First-principles data

Crystal  Symmetry  Method  Electron mass (along a) [m_e]  Electron mass (along c) [m_e]  Electron mass (along b) [m_e]
TlAgPuS3  Cmcm  r2SCAN meta-GGA  3.9  6.0  46